Calculations on SnGeTeSe (space group P1) with DFT (PBE) yield an energy of mixing from SnGeTe2 and SnGeSe2 in the Pm structure of 12.06 meV/atom and a highest zone-centre vibration of the computed cell of 165.4 cm⁻¹.